Simulation summary

wurtzite ZnS (space group P63mc), started as wurtzite by DFT (PBE) → total energy with respect to the Cm structure 2.14 meV per atom
SiC (space group P-6m2) by PET-MAD-S 1.6 (machine-learned potential) → total energy with respect to the Cm structure 437.0 meV per atom
ilmenite-type ZnSnO3 (space group R-3) by LDA+U (remark: doubtful: it includes the strain energy of another functional's geometry) → total energy with respect to the Cm structure -142.2 meV per atom
MgZnO2 (space group P3m1, trigonal) by DFT-LDA (remark: doubtful: it includes the strain energy of another functional's geometry) → total energy with respect to the Cm structure 1.39 meV per atom
GaAlN2 (space group P3m1, trigonal) by DFT (PBEsol) (remark: doubtful: it includes the strain energy of another functional's geometry) → total energy with respect to the Cm structure 4.89 meV per atom
zinc-blende SiGe by AM05 → total energy with respect to the Cm structure 5.99 meV per atom
InAlSb2 (space group P-4m2) by DFT (PBEsol) → total energy with respect to the Cm structure -98.95 meV per atom
ZnSiO3 (space group Pnma, orthorhombic) by DFT-LDA (remark: doubtful: it includes the strain energy of another functional's geometry) → total energy with respect to the Cm structure -116.0 meV per atom